* α-Al2O3 (space group R-3c), Hf on Al's site next to N on O's site: r²SCAN E_bind (positive means attraction) for Hf_Al^• + N_O^• -> (Hf_Al-N_O)^•• -0.30 eV, E_bind (positive means attraction) for Hf_Al^• + N_O^× -> (Hf_Al-N_O)^• 0.14 eV, E_bind (positive means attraction) for Hf_Al^• + N_O′ -> (Hf_Al-N_O)^× 0.95 eV, E_bind (positive means attraction) for Hf_Al^× + N_O′ -> (Hf_Al-N_O)′ 0.19 eV, E_bind (positive means attraction) for Hf_Al′ + N_O′ -> (Hf_Al-N_O)′′ -0.11 eV
* monoclinic HfO2, Sc–Ti complex (Sc_Hf–Ti_Hf): HSE06 (remark: the host may rearrange around Sc_Hf–Ti_Hf(+1)) E_bind (positive means attraction) for Sc_Hf^× + Ti_Hf^• -> (Sc_Hf-Ti_Hf)^• 0.11 eV
* 2H-AlN, Li–Li complex (Li_Al–Li_Al): PBE0 (remark: the host may rearrange around Li_Al–Li_Al(0); Li_Al–Li_Al can rearrange into a lower defect) E_bind (positive means attraction) for Li_Al^× + Li_Al^× -> (Li_Al-Li_Al)^× 1.02 eV
* cubic Y2O3, O–O complex (O_i–O_i): HSE06 (remark: O_i–O_i(-4) is lower with its parts further apart) E_bind (positive means attraction) for O_i′′ + O_i′′ -> (O_i-O_i)′′′′ -1.29 eV
* monoclinic ZrO2 (space group No. 14), N–Y complex (N_O–Y_Zr): PBE0 (remark: N_O–Y_Zr(+6) has rearranged away from the named sites; the host may rearrange around N_O–Y_Zr(+6); N_O–Y_Zr(+6) may not be converged; the host may rearrange around Y_Zr(+1)) E_bind (positive means attraction) for N_O^••••• + Y_Zr^• -> (N_O-Y_Zr)^•••••• 1.04 eV
* α-quartz SiO2 (space group No. 154), Hf–H complex (Hf_Si–H_i): PBE0 E_bind (positive means attraction) for Hf_Si^× + H_i^• -> (Hf_Si-H_i)^• 0.27 eV, E_bind (positive means attraction) for Hf_Si^× + H_i′ -> (Hf_Si-H_i)′ 0.78 eV
* 3C-SiC (space group No. 216), B–H complex (B_Si–H_i): r²SCAN E_bind (positive means attraction) for B_Si′ + H_i^• -> (B_Si-H_i)^× 2.33 eV
* HfZrO4 (space group No. 7), La–vacancy complex (La_Hf–V_O), an ordered alloy: r²SCAN E_bind (positive means attraction) for La_Hf^× + V_O^•• -> (La_Hf-V_O)^•• 0.91 eV, E_bind (positive means attraction) for La_Hf′ + V_O^•• -> (La_Hf-V_O)^• 1.26 eV, E_bind (positive means attraction) for La_Hf′ + V_O^• -> (La_Hf-V_O)^× 1.07 eV, E_bind (positive means attraction) for La_Hf′ + V_O^× -> (La_Hf-V_O)′ 0.39 eV, E_bind (positive means attraction) for La_Hf′ + V_O′ -> (La_Hf-V_O)′′ 0.32 eV, E_bind (positive means attraction) for La_Hf′ + V_O′′ -> (La_Hf-V_O)′′′ 0.40 eV
* A-La2O3, N–H complex (N_O–H_i): r²SCAN (remark: N_O–H_i(+5) may not be converged; N_O(+4) may not be converged) E_bind (positive means attraction) for N_O^•••• + H_i^• -> (N_O-H_i)^••••• -0.37 eV
* beta-Ga2O3 (space group No. 12), Si–O complex (Si_Ga–O_i): HSE06 E_bind (positive means attraction) for Si_Ga^• + O_i^× -> (Si_Ga-O_i)^• 0.18 eV, E_bind (positive means attraction) for Si_Ga^• + O_i′′ -> (Si_Ga-O_i)′ 1.08 eV
* wurtzite GaN (space group P63mc), B on Ga's site next to a vacancy of Ga: HSE06 (remark: B_Ga–v_Ga can rearrange into a lower defect) E_bind (positive means attraction) for Fermi energy at mid-gap 0.49 eV, E_bind (positive means attraction) for Fermi energy at the conduction band edge 0.40 eV, E_bind (positive means attraction) for neutral defects 0.46 eV
* InGaZnO4 (space group No. 10), Zn–vacancy complex (Zn_Ga–V_Ga), an ordered alloy: PBE0 (remark: v_Ga(-2) can rearrange into a lower defect; v_Ga can rearrange into a lower defect) E_bind (positive means attraction) for Zn_Ga′ + V_Ga′′ -> (Zn_Ga-V_Ga)′′′ -0.45 eV
* diamond-cubic Ge (space group No. 227), O–O complex (O_i–O_i): HSE06 E_bind (positive means attraction) for O_i^× + O_i^× -> (O_i-O_i)^× 0.53 eV
* hafnon (HfSiO4), vacancy–vacancy complex (V_Hf–V_O): HSE06 (remark: v_Hf(-4) may not be converged) E_bind (positive means attraction) for Fermi energy at mid-gap 3.22 eV